DFT results

- outward diffusion of H at the stepped Ru(10-15) surface, 1.0 H atoms/nm², from its most stable site 2.15 to 4.3 Å deep to that up to 2.15 Å deep: RPBE on rescaled rev-vdW-DF2 geometries (remark: not checked against measurements; not the effective barrier, as the route passes a lower minimum that would trap the atom) energy of the saddle point relative to the starting site (without zero-point energy) 0.52 eV
- inward N diffusion at stepped Rh(211), adsorbed nitrogen at 5.6 atoms per nm² (4 per cell), only the most loosely bound atom below the surface, moving from its most favorable site at most 2.15 Å deep to the most favorable one between 2.15 and 4.3 Å deep: BEEF-vdW on rescaled rev-vdW-DF2 geometries (remark: not checked against measurements; not the effective barrier, as the route passes a lower minimum that would trap the atom) energy of the saddle point relative to the starting site (without zero-point energy) 1.89 eV
- N penetration into CoSi(100) (Co/Si termination), most weakly bound N adatom at a coverage of 10.3 atoms/nm² (8 per cell), the rest remaining adsorbed, from its most stable surface site to its most stable subsurface site within 2.15 Å of the surface: r2SCAN+rVV10 on rescaled rev-vdW-DF2 geometries (remark: not checked against measurements; the slab may have a lower magnetic state; metastable, as a structure with another adatom moved lies over 1 eV lower; a whole plane shifted sideways, so it may depend on the slab's size; the saddle leads to a state with a displaced host atom; not the effective barrier, as the route passes a lower minimum that would trap the atom) energy of the saddle point relative to the starting site (without zero-point energy) 0.15 eV
- outdiffusion of atomic carbon at the aluminum/rhodium-terminated RhAl(110) surface, carbon at 1.3 atoms per nm², moving from its lowest energy minimum at depths of 2.15 to 4.3 Å to its lowest at depths up to 2.15 Å: BEEF-vdW on rescaled rev-vdW-DF2 geometries (remark: not checked against measurements; not the effective barrier, as the route passes a lower minimum that would trap the atom) energy of the saddle point relative to the starting site (without zero-point energy) 0.75 eV
- outward O diffusion at Pd(111), 9 O adatoms per cell (15.1 nm⁻²), the most weakly bound one resurfacing from its preferred site at most 2.15 Å deep to its preferred surface site while the rest remain adsorbed: BEEF-vdW on rescaled rev-vdW-DF2 geometries (remark: not checked against measurements; a host atom moved far off its site; metastable, as a structure with a displaced host atom lies over 1 eV lower; the highest saddle may be that of a move along the surface; the saddle leads to a state with a displaced host atom; not the effective barrier, as the route passes a lower minimum that would trap the atom) energy of the saddle point relative to the starting site (without zero-point energy) 1.56 eV
- inward diffusion of B at the N-terminated ε-TaN(10-11) surface, 1.2 B atoms/nm², from its most stable site up to 2.15 Å deep to that 2.15 to 4.3 Å deep: BEEF-vdW on rescaled rev-vdW-DF2 geometries (remark: not checked against measurements; metastable, as a structure with a displaced host atom lies over 1 eV lower; the saddle leads to a state with a displaced host atom; not the effective barrier, as the route passes a lower minimum that would trap the atom) energy of the saddle point relative to the starting site (without zero-point energy) 2.86 eV
- N out-diffusion at the Si-terminated C54-TiSi2(111) surface, axes a < b < c, 1.5 N atoms/nm², from its most stable site 2.15 to 4.3 Å deep to that up to 2.15 Å deep: rev-vdW-DF2 (remark: not checked against measurements; the clean surface is partly reconstructed; not the effective barrier, as the route passes a lower minimum that would trap the atom) energy of the saddle point relative to the starting site (without zero-point energy) 0.43 eV
- inward diffusion of N at the Si/Ti-terminated Ti5Si3(0001) surface, the most weakly bound atom of an adsorbed layer of 10.4 N atoms/nm² (5 per cell), with the others left on the surface, from its most stable site up to 2.15 Å deep to that 2.15 to 4.3 Å deep: rev-vdW-DF2 (remark: not checked against measurements; metastable, as a structure with one of the layer's atoms under the surface lies lower; a lower minimum on the outer side makes the barrier from there higher; not the effective barrier, as the route passes a lower minimum that would trap the atom) energy of the saddle point relative to the starting site (without zero-point energy) 2.03 eV